Computed values

β-SiC, point defect Cu_i / HSE06 + a hydrogenic model with r2SCAN's band mass (remark: a lower state may be missing; less sure for a partly filled d or f shell; this method missed its lab check) / (1+/0) CTL above the VBM: 2.19 eV / (1+/0) CTL below the CBM: 0.04 eV